DFT results

formula	system	method	remark	segregation energy at the most favorable site relative to the corresponding bulk RuAl site, negative if segregating [eV]
Σ5 (310)[001] symmetric tilt GB in CsCl-type RuAl with Si on Ru sites	1.18 at/nm² of solute	PBEsol	not checked against measurements	-1.66